{"formula": "amorphous In-Ga-Zn oxide (In:Ga:Zn = 2:3:1)", "case": "O atom (neighbours Ga at 1.79 Å (which has 4 O), In at 2.09 Å (6 O); 3.47 Å from the defect) at an O vacancy (charge +2; the missing O was bonded to 1 In, 1 Ga and 1 Zn; nearest metals In at 2.8 Å, Zn at 2.9 Å, Ga at 3.1 Å, In at 3.3 Å and Ga at 3.5 Å)", "xc": "r²SCAN", "remark": "such values missed their lab check; a learned potential made the glass; includes a lasting rearrangement of the glass", "¹⁷O quadrupolar coupling constant C_Q [MHz]": -5.51, "asymmetry parameter of the nuclear quadrupole interaction": 0.72}
{"formula": "amorphous InGaZnO4", "case": "Ga atom (with a share of the trapped electrons; neighbours O at 1.94, 2.00, 2.01 and 2.25 Å; nearest metal Ga at 3.10 Å; 1.8 Å from the defect) at an O vacancy (charge 0; the missing O was bonded to 1 In, 1 Ga and 1 Zn; nearest metals Ga at 1.8 Å, In at 2.1 Å, Zn at 2.4 Å, Ga at 2.8 Å and Ga at 3.2 Å)", "xc": "HSE06 ΔSCF on r²SCAN geometries", "remark": "not checked against measurements; a learned potential made the glass; it may ionize in a larger cell", "Ga 2p BE shift vs. mean Ga BE of the defect-free film [eV]": -0.55}
{"formula": "cubic indium phosphide InP", "sg": "F-43m, No. 216", "case": "intrinsic SF on (111), 2% in-plane biaxial compression, periodic images 48 Å apart", "xc": "HSE06 on r²SCAN geometries", "remark": "not checked against measurements; a shift away from the gap comes only from the repetition", "calculated bandgap narrowing [eV]": -0.002, "valence band maximum relative to that of the perfect crystal [eV]": 0.009, "conduction-band-edge shift with respect to the defect-free crystal, ΔE_CBM [eV]": 0.010}
{"formula": "Cu at the coincidence interface of Ru(0001) with two sheets of graphene", "case": "one solute atom per 0.82 nm², matched at 13:16 surface cells, rotated by 13.9°, graphene strained by -1% and -1%", "xc": "rev-vdW-DF2", "remark": "the same calculation in r2SCAN missed its lab check; an idealized interface, with no sites tried inside the graphene", "Rice-Wang change in work of separation per solute atom, solute on the Ru fracture surface (negative if embrittling) [eV]": -0.01}
{"formula": "antipolar orthorhombic (Pbca) ZrO2", "case": "clamped to the polar phase's (111) plane at -2% biaxial strain, in its own lowest orientation", "xc": "r²SCAN+rVV10", "volume/cation [Å³]": 32.95, "in-plane film stress, averaged over the two in-plane directions (tensile > 0) [GPa]": -7.7}
{"formula": "Σ37 (610)[001] symmetric tilt grain boundary in rock-salt TiN", "xc": "LAK + Landauer transport", "remark": "the same calculation in r2SCAN missed its lab check on pure metals' clean boundaries", "areal resistance [fΩ m²]": 1.62, "R̄ [%]": 65.2, "G/A (Landauer) [×10¹⁵ S/m²]": 0.4017}
{"formula": "the gas-phase dissociative electron attachment e⁻ + AuO → Au⁻ + O", "xc": "r²SCAN-D4//ωB97X-D3(BJ)", "remark": "not checked against measurements; includes a large, rough spin-orbit shift", "thermochemical threshold at 0 K [eV]": 0.39}
{"formula": "gas-phase dissociative ionization e⁻ + Mn(iPr-amd) → Mn⁺ + iPr-amd + 2 e⁻", "case": "iPr-amd: N,N'-diisopropylacetamidinato", "xc": "r²SCAN-D4//ωB97X-D3(BJ)", "remark": "not checked against measurements", "thermochemical threshold at 0 K [eV]": 10.11}
{"formula": "near-interface N dangling bond back-bonded to two Si and one Ga for Si3N4 on polar GaN faces", "case": "1.1 Å into the amorphous Si3N4 from interface 1, the Ga face, (0001), of GaN against Si3N4, total charge 0, reaction: N• + H2 → N-H + H", "xc": "HSE06", "remark": "one path at one site in one model; the released atom ends up bonded, not free; an end point may not be fully relaxed; more than one step, with one saddle converged; not checked against measurements", "forward reaction barrier [eV]": 0.19}
{"formula": "the reaction C2H4* → CH2CH* + H* on Al/Sc-terminated Al3Sc(111)", "xc": "harmonic transition-state theory on RPBE//rev-vdW-DF2", "log₁₀ of the forward rate constant kf (s⁻¹) at 200 °C": 2.9, "log₁₀ of the forward rate constant kf (s⁻¹) at 300 °C": 4.6, "log₁₀ of the forward rate constant kf (s⁻¹) at 400 °C": 5.9, "log10 of the backward rate constant in site⁻¹ s⁻¹ at 300 °C and unit coverages": 6.3, "reactive sticking coefficient at 300 °C (log10)": -10.1}
{"formula": "Al(CH3)Cl2* on Al/Ir-terminated IrAl(110)", "xc": "r²SCAN+rVV10//rev-vdW-DF2", "remark": "the same calculation in rev-vdW-DF2 missed its lab check", "E_ads (negative if bound) [eV]": -2.15, "ΔE_form (ref. Al(s), CH4(g), HCl(g), H2(g)) [eV]": -3.70}
{"formula": "dangling bond on a Si atom back-bonded to three Si, near the interface between SiO2 and Si-strained Si0.75Ge0.25(001)", "case": "0.8 angstroms inside the Si0.75Ge0.25 from interface 2", "xc": "HSE06", "remark": "one site in one model; this method failed its lab check on Si and SiC", "defect transition level (0/-1) above EV of Si0.75Ge0.25 [eV]": 0.68}
{"formula": "rock-salt MgO", "case": "(001) film at -1% biaxial strain, space group I4/mmm", "xc": "r²SCAN+rVV10", "remark": "not checked against measurements", "ΔE_strain relative to the unstrained structure [meV per formula unit]": 4.3, "mean in-plane stress (positive for tension) [GPa]": -3.9}
{"formula": "bare β-Ga2O3(010)", "case": "ligand transfer O* + MoF6 → O-MoF5* + F*, which hands F to a top Ga atom (originally bonded to 3 O), 1.37 nm² cell", "xc": "rev-vdW-DF2//r²SCAN+rVV10", "remark": "not checked against measurements; the surface is metastable, as it has a lower form", "energy of reaction, separated reactants to product [eV]": -2.04}
{"formula": "polar orthorhombic (Pca21) ZrO2 with Ga on 6.25% of the cation sites and compensating vacancies on 1.56% of the O sites", "case": "(001) film at -2% biaxial strain, one quasi-random Zr30Ga2O63 cell, single domain, axis 1 the long one and 3 along the polarization as counted from fluorite", "xc": "r²SCAN", "remark": "not checked against measurements", "C44 [GPa]": 72, "C55 [GPa]": 69, "C66 [GPa]": 115}
{"formula": "amorphous SiBCN with 8% H (modelled as Si28B24N54C8H10)", "case": "reaction Si-C + NH3 → Si-NH2 + H-C of one molecule with one Si-C bond, at one 1.88 Å bond picked as typical, with the attacked Si bonded to 3 N and 1 C, and the leaving C to 1 B and 3 Si at angles of 77°, 99° and 115° to the bond", "xc": "PBE0-D3(BJ) on r²SCAN+rVV10 geometries", "remark": "the glass is a bond-switching model; this glass's gap and easiest reactions may be those of defects", "calculated Γ-point band gap of the cell before the molecule is introduced [eV]": 3.95, "calculated cell bandgap at the Γ point with the molecule adjacent, prior to reaction [eV]": 4.22, "calculated Eg(Γ) of the product cell [eV]": 4.07}
{"formula": "gas-phase dissociative ionization e⁻ + GaMe2(CH2tBu) → GaMe(CH2tBu) + CH3⁺ + 2 e⁻", "xc": "r²SCAN-D4//ωB97X-D3(BJ)", "remark": "not checked against measurements", "thermochemical threshold at 0 K [eV]": 13.10}
{"formula": "nitrided SiO2/4H-SiC (polar faces)", "case": "N atom (bonded to 3 Si at 1.77 to 1.82 Å; 1.0 Å into the 4H-SiC from the interface at the C face (000-1) of 4H-SiC) in a stack", "xc": "HSE06", "remark": "one small model of the interface", "IAO partial charge on N in the ground state [e]": -1.03}
{"formula": "amorphous In-Ga-Zn oxide (In:Ga:Zn = 1:4:1)", "case": "Ga atom (bonded to 5 O; 3.71 Å from the defect) at an O vacancy holding one H (charge +1; as H on metal; the missing O was bonded to 1 In and 2 Ga; nearest metals Ga at 1.9 Å, In at 2.5 Å, Ga at 2.9 Å, Ga at 2.9 Å and Ga at 3.3 Å)", "xc": "HSE06 on r²SCAN geometries", "remark": "such values missed their lab check; a learned potential made the glass; the sign means little, as η is near 1", "C_Q (e²qQ/h) of ⁷¹Ga [MHz]": 14.0}
{"formula": "wurtzite AlN in which Zn replaces 6.25% of the cations and 2.08% of the N sites are left vacant for charge compensation", "case": "zero pressure, one Al45Zn3N47 SQS", "xc": "PBEsol", "remark": "the same calculation in HSE06 missed its lab check", "calculated band gap (counting any defect levels) [eV]": 1.4}
{"formula": "Ir(111) with adsorbed NO", "xc": "rev-vdW-DF2", "change in zero-point energy upon adsorption [eV]": 0.06, "net charge of the adsorbed species by Bader analysis [e]": -0.52, "adsorbate-induced work function change, one adsorbate per 1.03 nm² [eV]": 0.17, "ω_max of the adsorbate (harmonic) [cm-1]": 1453}
{"formula": "lone rhodium (Rh) atom on free-standing pristine monolayer 1H-MoS2, lattice stretched 4% in both in-plane directions", "xc": "rev-vdW-DF2 on r²SCAN+rVV10 geometries", "remark": "not checked against measurements", "Eb for penetration through the sheet, from the landing site [eV]": 1.95}
{"formula": "amorphous SiO2 with 4.1 OH per nm²", "case": "reaction O-H* + Ru(PhEt)(Et-chd) → O-Ru(PhEt)(Et-chd·H)* (Ru(PhEt)(Et-chd) = (1-ethyl-1,4-cyclohexadiene)(ethylbenzene)ruthenium) at a full inhibitor layer of trimethoxy(propyl)silane (bound by Si(nPr)(OMe)3 + H* → SiC5H13O2* + CH4O; 2.8 per nm²), 1.45 nm² cell, gas at 10 Pa", "xc": "transition-state theory on rev-vdW-DF2//r²SCAN+rVV10", "remark": "not checked against measurements; a structure isn't fully relaxed; crowded by its periodic images; from a constrained structure, not a true saddle; one patch of a glass that a learned potential made; the slab has a lower form; with estimated vibrations", "base-10 logarithm of the unimolecular rate constant from the adsorbed state in s⁻¹ at 250 °C": -49.4}
{"formula": "bare Mo(110)", "case": "H2 adsorbed on a full inhibitor layer of 1,3-dimethylimidazol-2-ylidene (bound by IMe → C5H7N2* + ½ H2; 2.6 per nm²), 1.54 nm² cell", "xc": "r²SCAN+rVV10", "shortest H(molecule)–H(surface) distance [angstrom]": 2.37, "Bader charge of the adsorbate [e]": -0.01}
{"formula": "CF2O(ads) → CF2(ads) + O(ads) on the Cu(111) surface", "xc": "harmonic transition-state theory on RPBE//rev-vdW-DF2", "log₁₀ of the forward rate constant kf (s⁻¹) at 200 °C": -10.9, "log₁₀ of the forward rate constant kf (s⁻¹) at 300 °C": -7.1, "log₁₀ of the forward rate constant kf (s⁻¹) at 400 °C": -4.5, "log10 of the backward rate constant in site⁻¹ s⁻¹ at 300 °C and unit coverages": 10.6, "reactive sticking coefficient at 300 °C (log10)": -23.2}
{"formula": "MgCp2 adsorbed on Si(100)-(2×1), with one Cl on each dimer atom", "case": "molecular adsorption, coverage 0.85 nm⁻²", "xc": "rev-vdW-DF2//r²SCAN+rVV10", "remark": "not checked against measurements", "adsorption energy E_ads (negative = exothermic) [eV]": -0.43}
{"formula": "a-In-Ga-O (cation ratio In:Ga = 1:1)", "case": "O atom (neighbours Ga at 1.84 Å (which has 3 O), Ga at 1.88 Å (4 O), In at 2.10 Å (5 O); 3.09 Å from the defect) at an O vacancy (charge +1; the missing O was bonded to 3 Ga; nearest metals Ga at 1.8 Å, Ga at 2.5 Å, Ga at 2.7 Å, In at 3.0 Å and Ga at 3.3 Å)", "xc": "HSE06 on r²SCAN geometries", "remark": "a learned potential made the glass; it may ionize in a larger cell; this form is never the stable one in HSE06", "s-orbital spin population in the atom's PAW sphere [electrons]": 0.010, "atomic p spin population (PAW sphere) [electrons]": 0.032}
{"formula": "tetragonal (P42/nmc) ZrO2:Be with Be at a cation-site fraction of 3.12% and compensating V_O at an O-site fraction of 1.56%", "case": "on a (111) polar-phase template at 0% epitaxial strain, in its own energetically favored orientation, one Zr31BeO63 quasirandom configuration", "xc": "PBEsol", "remark": "not checked against measurements", "shortest axis of the pseudocubic unit cell [angstrom]": 5.063, "bpc (apc ≤ bpc ≤ cpc) [angstrom]": 5.075, "longest pseudocubic lattice parameter [angstrom]": 5.174}
{"formula": "amorphous multicomponent oxide with In, Ga and Zn cations in a mole ratio of 3:1:1", "case": "In atom (bonded to 5 O and 1 H; to 6 O without the defect; 1.84 Å from the defect) at an O vacancy holding one H (charge +1; as H on metal; the missing O was bonded to 2 In and 1 Zn; nearest metals In at 1.8 Å, Zn at 1.9 Å, In at 2.1 Å, In at 3.3 Å and Zn at 3.4 Å)", "xc": "HSE06 on r²SCAN geometries", "remark": "such values missed their lab check, which had only other elements; a learned potential made the glass; includes a lasting rearrangement of the glass", "QCC C_Q for In-115 [MHz]": 159}
{"formula": "gas-phase abstraction TiCpCl3 + CH3 → TiCpCl2 + CH3Cl", "xc": "ωB97M-V//ωB97X-D3(BJ)", "remark": "this method missed its lab check on activation energies", "ΔH‡(298 K) relative to separated reactants on the doublet surface [kJ mol⁻¹]": 43.7}
{"formula": "ligand redistribution Rh(CH2CHCH2)3(g) + BH3(g) → RhH(CH2CHCH2)2(g) + BH2CH2CHCH2(g)", "xc": "transition-state theory with Eckart tunneling on PW6B95-D3(BJ)//ωB97X-D3(BJ)", "remark": "not checked against measurements; a lower saddle may exist; overstated, as the saddle lies below the reactants", "log₁₀[k∞(100 °C)/(cm³ molec⁻¹ s⁻¹)]": -14.9, "log₁₀[k∞(200 °C)/(cm³ molec⁻¹ s⁻¹)]": -14.7, "log₁₀[k∞(300 °C)/(cm³ molec⁻¹ s⁻¹)]": -14.6, "log₁₀[k∞(400 °C)/(cm³ molec⁻¹ s⁻¹)]": -14.5}
{"formula": "GaEt3 adsorbed on fluorinated monoclinic HfO2(-111), with 18.3 F per nm²", "case": "molecular adsorption, coverage 0.76 nm⁻²", "xc": "r²SCAN+rVV10", "remark": "the surface is metastable, as it has a lower form", "length of the shortest adsorbate-to-surface Ga-F bond [angstrom]": 2.33, "largest Ga-C bond length change upon adsorption [angstrom]": 0.013}